Formula	System	Theory	Remark	Result
α-cristobalite SiO2(101) at a hydroxyl coverage of 4.9 nm⁻² (one OH per silanol Si)	reaction O-Al(iBu)2* + H2O → O-Al(iBu)(OH)* + isobutane (co-reactant's ligand exchange; following O-H* + Al(iBu)3 → O-Al(iBu)2* + isobutane; the grafted Al is bonded to one O and one OH of the surface), slab area 1.63 nm² per cell	r2SCAN+rVV10	-	E_HOMO (slab, vs. vacuum, before reaction) -5.92 eV; E_LUMO − E_vac of the slab before reaction -1.65 eV; change in outward dipole moment per cell from the initial surface to the transition state 0.31 e Å
H-covered Si(110) with one adatom bound to each topmost Si	etch step Cl2(g) → Cl (held as an anion, near the surface but with no covalent bond to it) + Cl (on the site's neighbour Si), with the surface's Si-Si parted, and Si-H formed (the first reaction of Cl2 near the Si-Si chain bond of (*Si)(*SiH)2SiH), supercell cross-section 1.25 nm²	r2SCAN+rVV10	its k-points omit Γ, so the gap may be too wide	HOMO level of the slab before the etch step (E_vac = 0) -5.31 eV; vacuum-aligned LUMO level of the starting slab -3.23 eV
H-covered Ge(111) with one adatom bound to each topmost Ge	etch step (*Ge)2GeBr2 + HBr(g) → (*Ge)GeBr3 + *GeH (HBr breaking the Ge-Ge back bond; once the site has reacted with 1 HBr), supercell cross-section 1.25 nm²	r2SCAN+rVV10	its k-points omit Γ, so the gap may be too wide	HOMO level of the slab before the etch step (E_vac = 0) -5.21 eV; vacuum-aligned LUMO level of the starting slab -3.79 eV
H-covered AlN(0001) surface	reaction N2H4(g) + H* → N2H3* + H2(g) (exchange with a surface group; the molecule's H atom bonds to the surface group's H atom, and the rest of the molecule stays on the surface) at a surface Al atom, θ(H) = 3/4 of atop sites, 1.00 nm² surface cell	r2SCAN+rVV10	its k-points omit Γ, so the gap may be too wide; other bonds change too	highest occupied level of the slab relative to the vacuum level after the reaction and removal of any gaseous product -6.98 eV; post-reaction slab LUMO (vs. vacuum, any volatile product removed) -2.73 eV
β-Si3N4(0001) terminated with 6.0 NH2 and 6.0 NH groups per nm²	reaction N-H* + BEt3 → N-BEt2* + C2H6 (first ligand exchange), slab area 1.50 nm² per cell	r2SCAN+rVV10	-	highest occupied level of the slab relative to the vacuum level after the reaction and removal of any gaseous product -4.59 eV; post-reaction slab LUMO (vs. vacuum, any volatile product removed) -0.69 eV; outward dipole of the supercell after the reaction and removal of any gaseous by-product, minus that of the pre-reaction surface -0.29 e Å
4H-SiC(0001) slab whose top-layer Si atoms are each capped with a single H	etch step (*C)3Si• + F2(g) → (*C)3SiF + F(g) (the dangling bond taking F from F2), supercell cross-section 0.98 nm²	r2SCAN+rVV10	on the hexagonally stacked one of this polytype's two terraces	HOMO level of the slab before the etch step (E_vac = 0) -5.37 eV; vacuum-aligned LUMO level of the starting slab -3.63 eV
bare bixbyite In2O3(111)	etch step F2(g) → F (on 1 In and 1 O) + F (on 2 In), with the surface's In-O parted (F2 breaking its F-F bond), 1.78 nm² cell	r2SCAN+rVV10	-	HOMO level of the slab before the etch step (E_vac = 0) -6.52 eV; vacuum-aligned LUMO level of the starting slab -5.13 eV; Δμz per cell (surface with adsorbed products − initial surface, z pointing out of the surface) -0.17 e Å
hydroxylated α-Al2O3(0001) surface bearing 15.3 bridging OH per nm²	reaction O-H* + SnMe4 → O-SnMe3* + CH4 (first ligand exchange), slab area 1.37 nm² per cell	r2SCAN+rVV10	-	highest occupied level of the slab relative to the vacuum level after the reaction and removal of any gaseous product -5.52 eV; post-reaction slab LUMO (vs. vacuum, any volatile product removed) -0.75 eV; outward dipole of the supercell after the reaction and removal of any gaseous by-product, minus that of the pre-reaction surface 0.03 e Å
monoclinic HfO2(001) hydroxylated to 7.6 bridging OH/nm²	reaction O-H* + O-Zr(NMe2)3* → (O)2Zr(NMe2)2* + HNMe2 (later ligand exchange; following O-H* + Zr(NMe2)4 → O-Zr(NMe2)3* + HNMe2; the grafted Zr is bonded to two O and one OH of the surface), slab area 1.06 nm² per cell	r2SCAN+rVV10	-	E_HOMO (slab, vs. vacuum, before reaction) -4.88 eV; E_LUMO − E_vac of the slab before reaction -1.81 eV; change in outward dipole moment per cell from the initial surface to the transition state 0.10 e Å
GaN(10-10) surface with one NH2 on every surface Ga atom and one H on every surface N atom	etch step *Ga + *NH2 + HF(g) → *Ga-F + NH3(g) (HF turning NH2 into NH3; once the site has reacted with 1 HF), supercell cross-section 0.99 nm²	r2SCAN+rVV10	-	HOMO level of the slab before the etch step (E_vac = 0) -5.36 eV; vacuum-aligned LUMO level of the starting slab -2.78 eV; highest occupied energy level of the slab relative to vacuum after the reaction step and removal of any gaseous product -5.61 eV; E_LUMO of the reacted slab (E_vac = 0, any gas product removed) -3.06 eV
Si0.5Ge0.5(100)-(2×1):H (one H per dimer atom)	etch step F2(g) → F (on a further Si) + F (on the site's own Si), with the surface's Ge-Si (the named bond) parted, and Ge-H formed (the first reaction of F2 near the Si-Ge back bond of (*Ge)2(*GeH)SiH), near the site: one Ge that starts bonded to Si at 2.39, Si at 2.40, Si at 2.44 and Ge at 2.45 Å, 1.22 nm² cell	r2SCAN+rVV10	its k-points omit Γ, so the gap may be too wide; one random arrangement of the alloy	HOMO level of the slab before the etch step (E_vac = 0) -5.06 eV; vacuum-aligned LUMO level of the starting slab -3.38 eV
ZrO2(001) (monoclinic, clean surface)	etch step HF(g) → F (on 1 Zr) + H (on 1 O), with the surface's Zr-O formed, and Zr-O parted (HF splitting its H-F bond, starting over Zr and O), supercell cross-section 1.07 nm²	r2SCAN+rVV10	the surface is metastable, as it has a lower form	HOMO level of the slab before the etch step (E_vac = 0) -7.34 eV; vacuum-aligned LUMO level of the starting slab -3.37 eV; Δμz per cell (surface with adsorbed products − initial surface, z pointing out of the surface) -0.16 e Å
(001)-oriented silicon strained −3.0% in plane, with its 2×1 surface capped by hydrogen	neutral S atom on Si's site, slab area 2.22 nm² per cell	r2SCAN+rVV10	a carrier lies partly on the slab's underside; includes a rearrangement of the surface; its k-points omit Γ, so the gap may be too wide	HOMO energy of the slab with S in the top atomic layer vs. vacuum -4.83 eV; lowest unoccupied state of the slab with S in the first atomic layer, relative to E_vac -3.83 eV; E_HOMO (vs. vacuum), S in the first subsurface atomic layer -4.76 eV; lowest unoccupied level of the slab with S in the second atomic layer, relative to vacuum -3.99 eV
pristine bixbyite Y2O3(111)	etch step *OH + *OH → *O + H2O(g) (H2O forming from OH and a neighbouring OH; once the site has reacted with 2 HBr), supercell cross-section 1.94 nm²	r2SCAN+rVV10	the initial surface may have a lower form	HOMO level of the slab before the etch step (E_vac = 0) -5.91 eV; vacuum-aligned LUMO level of the starting slab -2.38 eV
monolayer MoSe2	etch step ClF3(g) → ClF2 (near the surface, with no covalent bond to it) + F (on 1 Se), where the ClF2 is held as an anion (ClF3 breaking its Cl-F bond), supercell cross-section 1.51 nm²	r2SCAN+rVV10	its k-points omit Γ, so the gap may be too wide	HOMO level of the slab before the etch step (E_vac = 0) -5.63 eV; vacuum-aligned LUMO level of the starting slab -3.97 eV
a-Ta2O5 surface with OH coverage of 4.7 nm⁻²	etch step HCl(g) → Cl (held as an anion, near the surface but with no covalent bond to it) + H (on 1 O) (HCl splitting its H-Cl bond, starting over Ta and O), supercell cross-section 1.27 nm²	r2SCAN+rVV10	one patch of a glass that a learned potential made; the surface is metastable, as it has a lower form	HOMO level of the slab before the etch step (E_vac = 0) -6.64 eV; vacuum-aligned LUMO level of the starting slab -2.91 eV; Δμz per cell (surface with adsorbed products − initial surface, z pointing out of the surface) -0.64 e Å
bare wurtzite ZnO(10-10)	etch step *OH + *OH → *O + H2O(g) (H2O forming from OH and a neighbouring OH; once the site has reacted with 2 HF), 1.34 nm² cell	r2SCAN+rVV10	the initial surface may have a lower form	HOMO level of the slab before the etch step (E_vac = 0) -6.20 eV; vacuum-aligned LUMO level of the starting slab -4.95 eV
clean GaP(001)-(2×4), heterodimer-terminated	reaction Si2H6(g) → SiH3* + SiH3* (dissociative adsorption; SiH3 goes to the Ga atom and SiH3 to the P atom) at the two atoms of one dimer (bare Ga and bare P), slab area 2.36 nm² per cell	r2SCAN+rVV10	its k-points omit Γ, so the gap may be too wide	E_HOMO (slab, vs. vacuum, before reaction) -4.89 eV; E_LUMO − E_vac of the slab before reaction -3.41 eV